DFT results

When CCH2CH2CCCH2CHC adsorbed on the Ir (111) facet is calculated with rev-vdW-DF2, the nearest surface Ir distance from adsorbate C is 1.95 Å and the maximum C-C bond length within the adsorbate is 1.55 Å.